First-principles data

ferroelectric orthorhombic zirconia, chlorine interstitial defect
functional: DD-RSH-CAM
d_min(Cl–Zr), q = -3: 2.42 angstrom
d_min(Cl–Zr), q = -4: 2.43 angstrom